First-principles data

compound  symmetry  theory  lattice constant a [Å]  lattice constant b [Å]  lattice constant c [Å]  density [g/cm³]  mean distance to the nearest neighbour [Å]  shortest distance between two atoms [Å]
Y2GaTe  Cmcm  r²SCAN  4.367  23.29  4.172  5.872  2.969  2.715